| compound | space group | functional | offset of the lowest direct gap above the band gap computed with DD-r²SCANH [eV] |
|---|---|---|---|
| ZnLiHB$_{2}$O$_{5}$ | P1 | DD-r2SCANH with spin-orbit coupling | 0.40 |
| Na$_{3}$Si$_{5}$B$_{3}$O$_{16}$ | P6$_{3}$ | DD-r2SCANH | 0.08 |
| Na2SnSe3 | Cc | DD-r2SCANH with spin-orbit coupling | 0.00 |
| InCa$_{2}$RbBr$_{6}$ | Amm2 | DD-r2SCANH with spin-orbit coupling | 0.19 |
| GaLiCs$_{2}$P$_{2}$ | Ibam | DD-r2SCANH with spin-orbit coupling | 0.03 |
| Li2SiO3 | Cmc21 | DD-r2SCANH | 0.35 |
| MgNa$_{2}$C$_{4}$ | P4$_{2}$/nmc | DD-r2SCANH | 0.22 |
| Ba2MgTeO6 | Fm-3m | DD-r2SCANH with spin-orbit coupling | 0.00 |
| AcNa$_{3}$O$_{3}$ | Pm$\bar{3}$m | DD-r2SCANH with spin-orbit coupling | 0.00 |
| Sr$_{2}$Br$_{3}$ | P6$_{3}$mc | DD-r2SCANH with spin-orbit coupling | 0.06 |
| tristrontium silicate (Sr$_{3}$SiO$_{5}$) | I4/mcm | DD-r2SCANH with spin-orbit coupling | 0.02 |
| W$_{2}$LuLiO$_{8}$ | P2/c | DD-r2SCANH with spin-orbit coupling | 0.09 |
| B2O3 | C2 | DD-r2SCANH | 0.00 |
| Be2(SO4)F2 | I-42d | DD-r2SCANH | 0.06 |
| BaSrO2 | P63/mmc | DD-r2SCANH with spin-orbit coupling | 0.03 |
| Na2CdSe2 | P21/m | DD-r2SCANH with spin-orbit coupling | 0.00 |